Calculated properties

Calculations on a Nb-for-Si substitution in Ti3SiC2 (titanium silicocarbide) [P63/mmc, #194] with r2SCAN meta-GGA (remark: not checked against measurements) yield a heat of solution of niobium (references: bulk Nb and bulk Si) of 1.49 eV.
Calculations on a Cr-for-Ta substitution in Ta2N (ditantalum nitride) [P-31m, #162] (chemical potentials bounded by the elemental phases or spontaneous vacancy formation, competing compounds not considered) with PBEsol on r²SCAN geometries (remark: not checked against measurements) yield a defect formation energy of dissolved Cr, Ta-rich chemical potentials, bulk Cr reference of 1.51 eV and a defect formation energy of dissolved Cr, N-rich chemical potentials, bulk Cr reference of -0.07 eV.